{"compound": "N(CH₃)₃(ads) on Ru(0001)", "method": "detailed balance with unit sticking on rev-vdW-DF2", "remark": "this method missed its lab check on binding energies", "log10(k_d/s⁻¹) for desorption at 200 °C": 3.8, "log10(k_d/s⁻¹) for desorption at 300 °C": 6.1, "log10(k_d/s⁻¹) for desorption at 400 °C": 7.6}
{"compound": "CpH adsorbed on Al-terminated γ-TiAl(110)", "method": "detailed balance with unit sticking on r2SCAN+rVV10//rev-vdW-DF2", "remark": "the same calculation in rev-vdW-DF2 missed its lab check on binding energies; the slab's lower magnetic state isn't used", "log10(k_d/s⁻¹) for desorption at 200 °C": 10.3, "log10(k_d/s⁻¹) for desorption at 300 °C": 11.4, "log10(k_d/s⁻¹) for desorption at 400 °C": 12.2}
{"compound": "HI(ads) on Mo(111)", "method": "detailed balance with unit sticking on optB88-vdW//rev-vdW-DF2", "remark": "the same calculation in rev-vdW-DF2 missed its lab check on binding energies", "log10(k_d/s⁻¹) for desorption at 200 °C": 7.2, "log10(k_d/s⁻¹) for desorption at 300 °C": 8.5, "log10(k_d/s⁻¹) for desorption at 400 °C": 9.4}
{"compound": "H₂O adsorbate on the silicon-terminated (112) face of tetragonal-phase WSi₂", "method": "detailed balance with unit sticking on optB88-vdW//rev-vdW-DF2", "remark": "the same calculation in rev-vdW-DF2 missed its lab check on binding energies", "log10(k_d/s⁻¹) for desorption at 200 °C": 11.3, "log10(k_d/s⁻¹) for desorption at 300 °C": 11.9, "log10(k_d/s⁻¹) for desorption at 400 °C": 12.3}
{"compound": "SiH3Br adsorbed on W(110)", "method": "detailed balance with unit sticking on r2SCAN+rVV10//rev-vdW-DF2", "remark": "the same calculation in rev-vdW-DF2 missed its lab check on binding energies; some starts fell apart, so it may be short-lived", "log10(k_d/s⁻¹) for desorption at 200 °C": -17.9, "log10(k_d/s⁻¹) for desorption at 300 °C": -11.8, "log10(k_d/s⁻¹) for desorption at 400 °C": -7.7}
{"compound": "Cl adatom on the Si-terminated (110) surface of Mo₃Si", "method": "detailed balance with unit sticking on RPBE//rev-vdW-DF2", "remark": "the same calculation in rev-vdW-DF2 missed its lab check on binding energies", "log10(k_d/s⁻¹) for desorption at 200 °C": -16.0, "log10(k_d/s⁻¹) for desorption at 300 °C": -10.7, "log10(k_d/s⁻¹) for desorption at 400 °C": -7.1}
{"compound": "cyclic adsorbate cyclo[C(CH₂CH₃)CH₂CH₂CH₂CH] on an Ir(111) slab", "method": "detailed balance with unit sticking on optB88-vdW//rev-vdW-DF2", "remark": "the same calculation in rev-vdW-DF2 missed its lab check on binding energies", "log10(k_d/s⁻¹) for desorption at 200 °C": 2.9, "log10(k_d/s⁻¹) for desorption at 300 °C": 5.7, "log10(k_d/s⁻¹) for desorption at 400 °C": 7.6}
{"compound": "RhCl(CO)2 adsorbed on Al/Rh-terminated RhAl(110)", "method": "detailed balance with unit sticking on optB88-vdW//rev-vdW-DF2", "remark": "the same calculation in rev-vdW-DF2 missed its lab check on binding energies; some starts fell apart, so it may be short-lived", "log10(k_d/s⁻¹) for desorption at 200 °C": -16.1, "log10(k_d/s⁻¹) for desorption at 300 °C": -10.2, "log10(k_d/s⁻¹) for desorption at 400 °C": -6.0}